First-principles data

Compound, System, Functional, Remark, Result
OH-terminated amorphous HfO2 (6.7 OH nm⁻²), "reaction C3H7O* + H2O → iPrOH + OH* at a full inhibitor layer of isopropanol (bound by iPrOH + OH* → C3H7O* + H2O; 5.0 per nm²), 1.19 nm² of surface per supercell", optB88-vdW//r2SCAN+rVV10, r2SCAN+rVV10 missed its lab check on layers' densities and losses; an unconfirmed saddle; one patch of a glass that a learned potential made; the top comes before the co-reactant splits, reaction barrier from the adsorbed state 0.87 eV; ETS relative to the separated reactants 0.02 eV
"wurtzite CoO(0001) with 5.7 bridging OH per nm² (a model of cobalt's native oxide), carrying the product of Ru(dmbd)(CO)3 → Ru(dmbd)(CO)2* + CO", "reaction Ru(dmbd)(CO)2* + H2 → Ru(dmbd)(CO)(H2)* + CO, 1.40 nm² of surface per supercell", HSE06-D3(BJ)//r2SCAN+rVV10, not checked against measurements; a higher saddle may lie on the way; a lower path may exist; other bonds change too; the ligand could probably leave far faster unaided, reaction barrier from the adsorbed state 1.92 eV; ETS relative to the separated reactants 1.79 eV
Si0.5Ge0.5(100)-(2×1) with the dangling bond of each dimer atom saturated by one H, "reaction Ge-H* + MoF6 → Ge-F* + MoHF5, 1.22 nm² of surface per supercell", optB88-vdW//r2SCAN+rVV10, r2SCAN+rVV10 missed its lab check on barriers; a higher saddle may lie on the way; an electron probably moves on adsorption; one random arrangement of the alloy; the path was followed in a higher electronic state, reaction barrier from the adsorbed state 1.02 eV
"amorphous WO3 with 4.1 OH per nm² (a model of tungsten's native oxide), carrying the product of O-H* + Ru(EtCp)(dmpd) → O-Ru(EtCp)* + Hdmpd", "reaction Ru(EtCp)* + H2 → RuH* + EtCpH, 1.46 nm² of surface per supercell", rev-vdW-DF2//r2SCAN+rVV10, not checked against measurements; a lower path may exist; one patch of a glass that a learned potential made; the precursor's own reaction is doubtful, reaction barrier from the adsorbed state 1.06 eV; ETS relative to the separated reactants 0.70 eV
H/Si(110) (1 H on each first-layer Si), "reaction Si-H* + MoCl5 → Si-MoCl4* + HCl, 1.25 nm² of surface per supercell", optB88-vdW//r2SCAN+rVV10, r2SCAN+rVV10 missed its lab check on barriers; a spin crossing wasn't calculated, reaction barrier from the adsorbed state 1.27 eV; ETS relative to the separated reactants 0.63 eV
"amorphous Ta2O5 with an OH density of 4.7 nm⁻², functionalized through Mo(cht)(CO)3 → Mo(cht)(CO)2* + CO, cht = cycloheptatriene", "reaction Mo(cht)(CO)2* + H2 → Mo(cht)(CO)2(H2) (which leaves the surface), 1.27 nm² of surface per supercell", rev-vdW-DF2//r2SCAN+rVV10, not checked against measurements; one patch of a glass that a learned potential made; the slab has a lower form, "reaction barrier from the adsorbed state 0.78 eV; ETS relative to the separated reactants 0.68 eV; reaction energy to the adsorbed products, relative to the separated reactants 0.31 eV; reaction energy to the fully separated products, referenced to the separated reactants 1.33 eV; desorption energy E_des of the gas-phase product 1.01 eV"
"TiN(111), with a full layer of O in the places of the next N, and H on one O in three, carrying the product of O-H* + MoCp2H2 → O-MoH(C5H5)2* + H2", "reaction MoH(C5H5)2* + H2 → MoH2(C5H5)* + CpH, 0.93 nm² cell", optB88-vdW//r2SCAN+rVV10, "not checked against measurements; from a constrained structure, not a true saddle; the precursor's own reaction is doubtful; the reference surface relaxed to a lower form", reaction barrier from the adsorbed state 1.41 eV; ETS relative to the separated reactants 1.27 eV
bare tungsten(110), "reaction MoCl5 → MoCl4* + Cl* at a full inhibitor layer of imidazole (bound by imidazole → C3H3N2* + ½ H2; 6.1 per nm²), 1.48 nm² of surface per supercell", r2SCAN+rVV10, "not checked against measurements; the adsorbed precursor is ionized, so this holds only at about one per cell; the inhibitors move aside, over an unknown barrier", reaction barrier from the adsorbed state 1.16 eV
"AlN(0001), with NH2 on three in four of the top Al atoms and NH3 on the rest, carrying the product of N-H* + Ru(EtCp)(NC4H4) → N-Ru(EtCp)* + pyrrole", "reaction Ru(EtCp)* + H2 → RuH(EtCp)* + H* (with that H on an atom that held the fragment), 1.00 nm² of surface per supercell", optB88-vdW//r2SCAN+rVV10, not checked against measurements; the polar slab has an unscreened field; the precursor's own reaction is doubtful, "reaction barrier from the adsorbed state 1.02 eV; ETS relative to the separated reactants 0.91 eV; reaction energy to the adsorbed products, relative to the separated reactants 0.02 eV"
monoclinic ZrO2(-111) terminated by 4.5 bridging OH per nm² and carrying the product of the step O-H* + MoO2Br2 → O-MoO2Br* + HBr, "reaction MoO2Br* + H2 → (MoO2Br·H2)* (with its H-H bond parted), 1.33 nm² of surface per supercell", HSE06-D3(BJ)//r2SCAN+rVV10, not checked against measurements; its electronic state is in doubt, reaction barrier from the adsorbed state 1.68 eV; ETS relative to the separated reactants 1.47 eV
bare copper(111), "reaction 2 PC6H6O3* → PC6H6O2* + PC6H5O3* + HO* at a full inhibitor layer of phenylphosphonic acid (bound by PhPO3H2 → PC6H6O3* + ½ H2; 4.7 per nm²), 1.48 nm² of surface per supercell", rev-vdW-DF2//r2SCAN+rVV10, r2SCAN+rVV10 missed its lab check on layers' densities and losses, activation barrier 2.53 eV
hydrogen-terminated 4H-SiC(0001) surface with one H bonded to each topmost Si, "reaction Ru(tmm)(CO)3 → Ru(tmm)(CO)2* + CO (Ru(tmm)(CO)3 = tricarbonyl(trimethylenemethane)ruthenium), 0.98 nm² of surface per supercell", optB88-vdW//r2SCAN+rVV10, r2SCAN+rVV10 missed its lab check on barriers; on the hexagonally stacked one of this polytype's two terraces, reaction barrier from the adsorbed state 1.79 eV; ETS relative to the separated reactants 1.33 eV
low-cristobalite SiO2(101) carrying 4.9 Si-H moieties per nm², "reaction Si-H* + Hf(MeCp)2Me(OMe) → Si-OMe* + HfH(MeCp)2Me (Hf(MeCp)2Me(OMe) = methoxo(methyl)bis(methylcyclopentadienyl)hafnium), 1.63 nm² of surface per supercell", rev-vdW-DF2//r2SCAN+rVV10, r2SCAN+rVV10 missed its lab check on barriers; a lower path may exist, reaction barrier from the adsorbed state 1.21 eV; ETS relative to the separated reactants 0.65 eV
bare Ru(10-10), "reaction Ru(EtCp)2 → Ru(EtCp)* + EtCp* (Ru(EtCp)2 = bis(ethylcyclopentadienyl)ruthenium), 0.92 nm² cell", rev-vdW-DF2//r2SCAN+rVV10, r2SCAN+rVV10 missed its lab check on barriers; a higher saddle may lie on the way; crowded by its periodic images; its electronic state is in doubt; r2SCAN+rVV10's magnetism here may be an artefact; the adsorbed molecule has a nearly broken bond; the saddle may be that of another motion, reaction barrier from the adsorbed state 0.81 eV
O-Ru(C5H5)(CO)2*-bearing amorphous TiO2 (4.1 OH per nm²) from O-H* + Ru(C5H5)(C2H5)(CO)2 → O-Ru(C5H5)(CO)2* + C2H6, "reaction Ru(C5H5)(CO)2* + H2 → RuH(CO)2* + CpH, 1.46 nm² of surface per supercell", rev-vdW-DF2//r2SCAN+rVV10, not checked against measurements; one patch of a glass that a learned potential made, "reaction barrier from the adsorbed state 2.27 eV; ETS relative to the separated reactants 2.19 eV; reaction energy to the adsorbed products, relative to the separated reactants 0.60 eV; reaction energy to the fully separated products, referenced to the separated reactants 2.54 eV; desorption energy E_des of the gas-phase product 1.94 eV"
"amorphous Si2N2O surface terminated with 1.7 NH2, 3.4 OH and 3.4 NH groups per nm²", "reaction O-H* + Hf(MeCp)2Me(OMe) → O-Hf(MeCp)2(OMe)* + CH4 (Hf(MeCp)2Me(OMe) = methoxo(methyl)bis(methylcyclopentadienyl)hafnium), 1.18 nm² of surface per supercell", HSE06-D3(BJ)//r2SCAN+rVV10, r2SCAN+rVV10 missed its lab check on barriers; its edge-sharing tetrahedra may be unusually reactive; one patch of a glass that a learned potential made; the slab has a lower form, reaction barrier from the adsorbed state 0.99 eV; ETS relative to the separated reactants -0.30 eV
β-Si3N4(0001) with Cl and NH coverages of 6.0 and 6.0 nm⁻², "reaction MoF6 → MoF5(Cl)* + F* (in which the surface's Si-Cl bond parts, with what it took from the surface in brackets), 1.50 nm² of surface per supercell", optB88-vdW//r2SCAN+rVV10, r2SCAN+rVV10 missed its lab check on barriers, reaction barrier from the adsorbed state 1.72 eV; ETS relative to the separated reactants 1.42 eV
clean C54-TiSi2(001), "reaction HfCp(OMe)3 → Hf(C5H5)(OMe)2* + OMe* (HfCp(OMe)3 = (cyclopentadienyl)trimethoxohafnium), 1.57 nm² of surface per supercell", optB88-vdW//r2SCAN+rVV10, r2SCAN+rVV10 missed its lab check on barriers; other bonds change too; the slab has a lower form, reaction barrier from the adsorbed state 0.43 eV; ETS relative to the separated reactants -2.97 eV
bare cobalt(0001), "reaction C5H14NSi* → CH3* + C4H11NSi* at a full inhibitor layer of (dimethylamino)trimethylsilane (bound by SiMe3(NMe2) → SiC5H14N* + ½ H2; 2.0 per nm²), 1.47 nm² of surface per supercell", RPBE//r2SCAN+rVV10, r2SCAN+rVV10 missed its lab check on layers' densities and losses, activation barrier 1.35 eV
bare platinum(111), "reaction Ru(cymene)(chd) → C16H21Ru* + H* (by C-H scission; Ru(cymene)(chd) = (1,3-cyclohexadiene)(p-cymene)ruthenium), 1.07 nm² of surface per supercell", rev-vdW-DF2//r2SCAN+rVV10, r2SCAN+rVV10 missed its lab check on barriers; a higher saddle may lie on the way; crowded by its periodic images; its electronic state is in doubt; the adsorbed molecule has a nearly broken bond, reaction barrier from the adsorbed state 0.92 eV
a-MoO3 surface (4.1 OH nm⁻²) representing the native oxide of molybdenum, "reaction O-H* + Mo(MeCp)(CO)2(NO) → O-Mo(CO)2(NO)* + MeCpH (Mo(MeCp)(CO)2(NO) = dicarbonyl(methylcyclopentadienyl)(nitrosyl)molybdenum), 1.46 nm² of surface per supercell", optB88-vdW//r2SCAN+rVV10, r2SCAN+rVV10 missed its lab check on barriers; a higher saddle may lie on the way; a lower path may exist; a spin crossing wasn't calculated; one patch of a glass that a learned potential made, reaction barrier from the adsorbed state 1.25 eV; ETS relative to the separated reactants -0.03 eV
"model ruthenium native oxide, disordered RuO2 on Ru(0001), OH density 3.8 per nm²", "reaction O-H* + HfCp2Cl2 → O-Hf(C5H5)2Cl* + HCl (HfCp2Cl2 = dichlorobis(cyclopentadienyl)hafnium), 1.57 nm² of surface per supercell", rev-vdW-DF2//r2SCAN+rVV10, r2SCAN+rVV10 missed its lab check on barriers; a lower path may exist; includes a rearrangement of the surface; its electronic state is in doubt; one patch of a glass that a learned potential made, reaction barrier from the adsorbed state 0.72 eV
bare molybdenum(110), "reaction C3H8N* + H2 → NMe3 + H* at a full inhibitor layer of trimethylamine (bound by NMe3 → C3H8N* + ½ H2; 3.3 per nm²), 1.54 nm² of surface per supercell", optB88-vdW//r2SCAN+rVV10, r2SCAN+rVV10 missed its lab check on layers' densities and losses; the saddle may be that of another motion, reaction barrier from the adsorbed state 0.41 eV; ETS relative to the separated reactants 0.27 eV; max ΔE‡ from a minimum on the path 1.60 eV